When the reaction Rh(EtCp)(chd)* → Rh(cyclo[C(CHCH3)CHCHCHCH])(chd)* + H* on Rh(211) precovered with 1.1 (EtCp) per nm² (1.78 nm² cell, chd: 1,3-cyclohexadiene) is calculated with rev-vdW-DF2 (remark: this method missed its lab check on clean surfaces' barriers; DFT didn't follow the whole path), the apparent activation barrier, referenced to the gas-phase reactant is -2.57 eV.
We ran RPBE//rev-vdW-DF2 on the reaction Ta(CH3)3Cl2* → Ta(CH3)2Cl2* + CH3* on Si-terminated TaSi2(10-12) precovered with 6.5 I per nm² (1.53 nm² cell) (remark: the surface itself rearranges; the layer rearranges into a higher form than its reference, and a lower one may exist; the search may have missed a lower arrangement of the layer; only an estimate, as no saddle converged) and found that its apparent activation barrier, referenced to the gas-phase reactant is 3.09 eV.
When the reaction AlH3(N(CH3)3)* → AlH3* + N(CH3)3* on Al/Sc-terminated Al3Sc(111) precovered with 2.5 acac per nm² (2.03 nm² cell, acac: acetylacetonate) is calculated with RPBE//rev-vdW-DF2 (remark: the barrier may be too high, as the path starts above the reactants' lowest state), the apparent activation barrier, referenced to the gas-phase reactant is 1.10 eV.
We ran RPBE//rev-vdW-DF2 on N$_{2}$H$_{4}$* → NH$_{2}$NH* + H* on Ir(211) precovered with 1.6 hfac nm⁻² (1.82 nm² cell, hfac: hexafluoroacetylacetonate) (remark: any barrier to entering the layer is left out) and found that its apparent activation barrier, referenced to the gas-phase reactant is -0.90 eV.
We ran r2SCAN+rVV10//rev-vdW-DF2 on the reaction Ru(acac)2(CO)2* → Ru(CH3C(O)CC(CH3)O)(acac)(CO)2* + H* on Al-terminated RuAl(100) precovered with 1.9 CH3CH(CH2)CH3 per nm² (1.61 nm² cell, acac: acetylacetonate) (remark: the same calculation in rev-vdW-DF2 missed its lab check on clean surfaces' barriers; any barrier to entering the layer is left out) and found that its apparent activation barrier, referenced to the gas-phase reactant is -3.21 eV.
We ran RPBE//rev-vdW-DF2 on the reaction TiCpCl3* → TiCl3* + (Cp)* on Al-terminated Al3Ti(110) precovered with 5.0 C2H5 per nm² (surface cell area 1.4 nm²) (remark: the program warned about an electronic state; the layer rearranges into a higher form than its reference, and a lower one may exist; a lower path, on which other bonds change too, may exist) and found that its apparent activation barrier, referenced to the gas-phase reactant is 5.14 eV.
We ran RPBE//rev-vdW-DF2 on the reaction Mo((CH3)3CN)2Cl2* → Mo(CH3C(CH2)(CH3)N)((CH3)3CN)Cl2* + H* on Mo(110) precovered with 5.7 CH3 per nm² (surface cell area 1.75 nm²) and found that its apparent activation barrier, referenced to the gas-phase reactant is 2.62 eV and its transition-state destabilization relative to the clean surface, both energies referenced to the gas (positive = less stable) is 4.08 eV.
When the reaction MoO2Br2* → MoOBr2* + O* on Si-terminated tetragonal MoSi2(112) precovered with 12.1 O per nm² (1.24 nm² cell) is calculated with RPBE//rev-vdW-DF2 (remark: the layer has a lower arrangement that the search missed; the surface itself rearranges; may include a further rebuilding of the surface; any barrier to entering the layer is left out; only an estimate, as no saddle converged), the apparent activation barrier, referenced to the gas-phase reactant is 0.95 eV.
When the reaction Ru(acac)2(CO)2* → Ru(CH3C(O)CHC(CH2)O)(acac)(CO)2* + H* on Ru(0001) precovered with 4.4 C2H5 per nm² (1.59 nm² cell, acac: acetylacetonate) is calculated with rev-vdW-DF2 (remark: this method missed its lab check on clean surfaces' barriers; the layer rearranges into a higher form than its reference, and a lower one may exist; the search may have missed a lower arrangement of the layer; any barrier to entering the layer is left out), the apparent activation barrier, referenced to the gas-phase reactant is -1.42 eV.
We ran rev-vdW-DF2 on the reaction Si2H6* → SiH3SiH2* + H* on Si-terminated NbSi2(10-12) precovered with 16.3 F per nm² (1.53 nm² cell) (remark: this method missed its lab check on clean surfaces' barriers; the layer has a lower arrangement that the search missed; the surface itself rearranges; the layer rearranges into a higher form than its reference, and a lower one may exist; may include a further rebuilding of the surface) and found that its apparent activation barrier, referenced to the gas-phase reactant is 1.25 eV.
We ran r2SCAN+rVV10//rev-vdW-DF2 on SiHCl$_{3}$* → SiHCl$_{2}$* + Cl* on Si-terminated NiSi$_{2}$(111) with 8.7 Cl nm⁻² preadsorbed (surface cell area 1.15 nm²) (remark: the same calculation in rev-vdW-DF2 missed its lab check on clean surfaces' barriers; the barrier may be too high, as the path starts above the reactants' lowest state; the surface itself rearranges; the layer rearranges into a higher form than its reference, and a lower one may exist) and found that its apparent activation barrier, referenced to the gas-phase reactant is 2.82 eV.
When the reaction SiCl4* → SiCl3* + Cl* on Ni-terminated δ-Ni2Si(100) (axes b < a < c) precovered with 7.6 O per nm² (1.05 nm² cell) is calculated with r2SCAN+rVV10//rev-vdW-DF2 (remark: the same calculation in rev-vdW-DF2 missed its lab check on clean surfaces' barriers; the layer has a lower arrangement that the search missed; the surface itself rearranges; counts from the reactant's rearranged layer; may include a further rebuilding of the surface; any barrier to entering the layer is left out), the apparent activation barrier, referenced to the gas-phase reactant is -0.22 eV.
We ran RPBE//rev-vdW-DF2 on the reaction SiH3Cl* → SiH3* + Cl* on Ru/Si-terminated CsCl-type RuSi(110) precovered with 6.2 CO per nm² (0.97 nm² cell) and found that its apparent activation barrier, referenced to the gas-phase reactant is 1.03 eV and its transition-state destabilization relative to the clean surface, both energies referenced to the gas (positive = less stable) is 0.95 eV.
We ran r2SCAN+rVV10//rev-vdW-DF2 on the reaction SiH3CH3* → SiH2CH3* + H* on Si-terminated Mo3Si(110) precovered with 11.1 C per nm² (1.35 nm² cell) (remark: the same calculation in rev-vdW-DF2 missed its lab check on clean surfaces' barriers; the layer has a lower arrangement that the search missed; the surface itself rearranges; counts from the reactant's rearranged layer; may include a further rebuilding of the surface; any barrier to entering the layer is left out) and found that its apparent activation barrier, referenced to the gas-phase reactant is -0.02 eV.
When the reaction Hf(N(CH3)2)3(Cp)* → Hf(N(CH3)2)3* + (Cp)* on Si-terminated HfSi(210) (axes b < c < a) is calculated with RPBE//rev-vdW-DF2 (remark: DFT didn't follow the whole path), the apparent activation barrier, referenced to the gas-phase reactant is 1.16 eV.
When WO$_{2}$Cl$_{2}$* dissociation to WOCl$_{2}$* + O* on the (112) face of Si-terminated tetragonal WSi$_{2}$ carrying 4.8 CH$_{3}$ per nm² (surface cell area 1.24 nm²) is calculated with optB88-vdW//rev-vdW-DF2 (remark: the same calculation in rev-vdW-DF2 missed its lab check on clean surfaces' barriers; the saddle has no imaginary mode on a rigid slab; the surface itself rearranges; the layer rearranges into a higher form than its reference, and a lower one may exist), the apparent activation barrier, referenced to the gas-phase reactant is -1.15 eV and the transition-state destabilization relative to the clean surface, both energies referenced to the gas (positive = less stable) is 0.80 eV.
We ran optB88-vdW//rev-vdW-DF2 on the reaction CoCp2* → Co(Cp)* + (Cp)* on Co/Si-terminated CoSi(100) precovered with 6.4 Cl per nm² (surface cell area 1.56 nm²) (remark: the same calculation in rev-vdW-DF2 missed its lab check on clean surfaces' barriers; any barrier to entering the layer is left out; DFT didn't follow the whole path) and found that its apparent activation barrier, referenced to the gas-phase reactant is -0.03 eV.
We ran RPBE//rev-vdW-DF2 on the dissociation of adsorbed SiH$_{3}$F into adsorbed SiH$_{3}$ and F on the Co/Si-terminated CoSi$_{2}$(110) surface (remark: it probably has a faster way to split; only an estimate, as no saddle converged; a reactant or product has no intact minimum) and found that its apparent activation barrier, referenced to the gas-phase reactant is 0.17 eV.
We ran rev-vdW-DF2 on the reaction Ti(CH3)2Cp2* → Ti(CH3)2(Cp)* + (Cp)* on Si-terminated C54-TiSi2(111) precovered with 8.8 Si per nm² (surface cell area 1.82 nm²) (remark: this method missed its lab check on clean surfaces' barriers; the search may have missed a lower arrangement of the layer) and found that its apparent activation barrier, referenced to the gas-phase reactant is 0.61 eV.
When the reaction Si2Cl6* → 2 SiCl3* on Ni/Si-terminated NiSi(111) precovered with 1.9 (Cp) per nm² (surface cell area 1.54 nm²) is calculated with r2SCAN+rVV10//rev-vdW-DF2 (remark: the same calculation in rev-vdW-DF2 missed its lab check on clean surfaces' barriers; the barrier may be too low, as DFT didn't follow the whole path; DFT didn't follow the whole path), the apparent activation barrier, referenced to the gas-phase reactant is 0.04 eV.
When the reaction AlH(CH3)2* → Al(CH3)2* + H* on Al-terminated γ-TiAl(110) precovered with 17.5 F per nm² (surface cell area 1.37 nm²) is calculated with rev-vdW-DF2 (remark: this method missed its lab check on clean surfaces' barriers; the layer has a lower arrangement that the search missed; the barrier may be too high, as the path starts above the reactants' lowest state; the surface itself rearranges; the layer rearranges into a higher form than its reference, and a lower one may exist; the search may have missed a lower arrangement of the layer; may include a further rebuilding of the surface; any barrier to entering the layer is left out), the apparent activation barrier, referenced to the gas-phase reactant is -0.12 eV.
We ran r2SCAN+rVV10//rev-vdW-DF2 on the reaction SiH3CH3* → SiH2CH3* + H* on Si-terminated PtSi(011) (axes b < a < c) precovered with 4.4 PF3 per nm² (1.58 nm² cell) (remark: the same calculation in rev-vdW-DF2 missed its lab check on clean surfaces' barriers; the layer has a lower arrangement that the search missed; counts from the reactant's rearranged layer; the search may have missed a lower arrangement of the layer; any barrier to entering the layer is left out) and found that its apparent activation barrier, referenced to the gas-phase reactant is 0.13 eV.